Calculated properties

PBE0-D3(BJ)//ωB97X-D3(BJ) gives the gas-phase dissociative electron attachment e⁻ + GeH3(SMe) → GeH2(SMe) + H⁻ (remark: not checked against measurements) a thermochemical threshold at 0 K of 2.69 eV.
PBE0-D3(BJ)//ωB97X-D3(BJ) gives the gas-phase ion-pair formation e⁻ + Ru(C2Me2)(CO)3 → Ru(CO)3⁻ + MeC≡CMe⁺ + e⁻ (C2Me2: 2-butyne) (remark: not checked against measurements) a thermochemical threshold at 0 K of 9.30 eV.
PBE0-D3(BJ)//ωB97X-D3(BJ) gives the gas-phase dissociative ionization e⁻ + Te(SH)2 → Te(SH) + SH⁺ + 2 e⁻ (remark: not checked against measurements) a thermochemical threshold at 0 K of 12.57 eV.
r2SCAN-D4//ωB97X-D3(BJ) gives dissociative electron ionisation of an isolated WOCl4(C2H4) molecule into WOCl3(C2H4)⁺, atomic chlorine and 2 outgoing electrons (remark: not checked against measurements) a thermochemical threshold at 0 K of 10.62 eV.
PBE0-D3(BJ)//ωB97X-D3(BJ) predicts that the gas-phase dissociative electron attachment e⁻ + BrCN → CN⁻ + Br (parent molecule: cyanogen bromide) (remark: not checked against measurements) has a thermochemical threshold at 0 K of 0.08 eV.
ωB97M-V//ωB97X-D3(BJ) predicts that the gas-phase dissociative electron attachment e⁻ + BCl(OMe) → B(OMe) + Cl⁻ (remark: not checked against measurements) has a thermochemical threshold at 0 K of -0.56 eV.
ωB97M-V//ωB97X-D3(BJ) predicts that the gas-phase dissociative electron attachment e⁻ + Sb(SiMe3)2 → Sb(SiMe3)⁻ + SiMe3 (remark: not checked against measurements) has a thermochemical threshold at 0 K of 1.09 eV.
r2SCAN-D4//ωB97X-D3(BJ) predicts that the SnCl3(NH3) + Cl⁺ + 2e⁻ channel in the electron ionization of gas-phase SnCl4(NH3) (remark: not checked against measurements) has a thermochemical threshold at 0 K of 16.35 eV.
B2GP-PLYP-D3(BJ)//ωB97X-D3(BJ) gives the gas-phase dissociative ionization e⁻ + AlH(OEt) → Al(OEt)⁺ + H + 2 e⁻ (remark: not checked against measurements) a thermochemical threshold at 0 K of 9.94 eV.
r2SCAN-D4//ωB97X-D3(BJ) gives the gas-phase dissociative ionization e⁻ + SeH(SiMe3) → SeH⁺ + SiMe3 + 2 e⁻ (remark: not checked against measurements) a thermochemical threshold at 0 K of 13.23 eV.
ωB97M-V//ωB97X-D3(BJ) predicts that the gas-phase DEA reaction WOBr + e⁻ → WBr⁻ + O (remark: not checked against measurements; a ground state's spin is unsure) has a thermochemical threshold at 0 K of 5.69 eV.
CCSD(T)//ωB97X-D3(BJ) predicts that dissociative electron ionisation of an isolated RhI2 molecule into RhI⁺, atomic iodine and 2 outgoing electrons (remark: not checked against measurements; includes a large, rough spin-orbit shift; a ground state's spin is unsure) has a thermochemical threshold at 0 K of 10.24 eV.